[r2SCAN] Rb2Cu3F8 [C2/m, no. 12]: energy above hull = 74 meV/atom, cohesive energy = 3.73 eV/atom, density = 4.01 g/cm³
[r2SCAN] Pd3Bi2 [Ibam]: permittivity at 633 nm (ε1) = -7.1, permittivity at 633 nm (ε2) = 20
[r2SCAN] YRuRhSn [F-43m, no. 216]: volume = 18 Å³ per atom
[r²SCAN+rVV10] SrLaAuSe3 [Cmcm]: electron mass (along a) = 0.24 m_e, electron mass (along b) = 0.25 m_e, electron mass (along c) = 0.28 m_e